First-principles data

According to r2SCAN+rVV10, SnBi2S4 in Pnma has a second-order elastic constant C44 of 30.0 GPa, a second-order elastic constant C55 of 18.5 GPa and a second-order elastic constant C66 of 18.7 GPa. At the r2SCAN+rVV10 level, InCdSbTe in R3m shows a second-order elastic constant C11 of 72.4 GPa, a second-order elastic constant C12 of 31.7 GPa, a second-order elastic constant C13 of 27.5 GPa, a second-order elastic constant C33 of 77.8 GPa, a second-order elastic constant C44 of 15.4 GPa and a second-order elastic constant C14 of -6.1 GPa. According to r2SCAN+rVV10, C16H10AuN6NaS6 in P21/c has a second-order elastic constant C46 of -0.9 GPa. At the r2SCAN+rVV10 level, Bi4Cd3Ba2 in Cmce shows a second-order elastic constant C44 of 20.8 GPa and a second-order elastic constant C66 of 17.3 GPa. At the r2SCAN level, Co2NbScSb2 in Pmn21 shows a second-order elastic constant C44 of 76.0 GPa, a second-order elastic constant C55 of 74.7 GPa and a second-order elastic constant C66 of 102 GPa. At the r2SCAN level, Sc3MnSe6 in R3 shows a second-order elastic constant C15 of 13.5 GPa. At the r2SCAN level, CaNb2O11P2 in C2/c shows a second-order elastic constant C44 of 40.6 GPa, a second-order elastic constant C55 of 54.9 GPa, a second-order elastic constant C66 of 49.1 GPa, a second-order elastic constant C15 of -10.4 GPa, a second-order elastic constant C25 of -15.1 GPa and a second-order elastic constant C35 of -6.8 GPa. According to r2SCAN, KH2PO4 in P21/c has a second-order elastic constant C11 of 44.8 GPa, a second-order elastic constant C12 of 20.2 GPa, a second-order elastic constant C13 of 24.8 GPa, a second-order elastic constant C22 of 69.7 GPa, a second-order elastic constant C23 of 1.9 GPa and a second-order elastic constant C33 of 38.0 GPa. According to r2SCAN+rVV10, In2SnSe4 in C2/m has a second-order elastic constant C46 of -5.7 GPa. According to r2SCAN+rVV10, Ba3BPS7 in Pnma has a second-order elastic constant C11 of 59.7 GPa, a second-order elastic constant C12 of 15.6 GPa, a second-order elastic constant C13 of 30.1 GPa, a second-order elastic constant C22 of 78.3 GPa, a second-order elastic constant C23 of 17.1 GPa and a second-order elastic constant C33 of 69.0 GPa. According to r2SCAN, AlZr2Sc in I-4m2 has a second-order elastic constant C11 of 134 GPa, a second-order elastic constant C12 of 79.5 GPa, a second-order elastic constant C13 of 55.6 GPa, a second-order elastic constant C33 of 141 GPa, a second-order elastic constant C44 of 56.8 GPa and a second-order elastic constant C66 of 75.3 GPa. According to r2SCAN, arsenopyrite-type CoSb2 has a second-order elastic constant C46 of -25.4 GPa. At the r2SCAN level, orthorhombic SnAg8Se6 shows a second-order elastic constant C11 of 60.8 GPa, a second-order elastic constant C12 of 31.9 GPa, a second-order elastic constant C13 of 38.6 GPa, a second-order elastic constant C22 of 58.6 GPa, a second-order elastic constant C23 of 30.8 GPa and a second-order elastic constant C33 of 51.1 GPa. According to r2SCAN+rVV10, Sn3SrS4 in Pm has a second-order elastic constant C11 of 58.1 GPa, a second-order elastic constant C12 of 40.3 GPa, a second-order elastic constant C13 of 18.1 GPa, a second-order elastic constant C22 of 86.7 GPa, a second-order elastic constant C23 of 19.5 GPa and a second-order elastic constant C33 of 84.0 GPa. According to r2SCAN+rVV10, TiPb9O11 in P4 has a second-order elastic constant C16 of -31.2 GPa. According to r2SCAN, Al2CuPt9 in P4/mmm has a second-order elastic constant C11 of 324 GPa, a second-order elastic constant C12 of 209 GPa, a second-order elastic constant C13 of 205 GPa, a second-order elastic constant C33 of 329 GPa, a second-order elastic constant C44 of 109 GPa and a second-order elastic constant C66 of 110 GPa.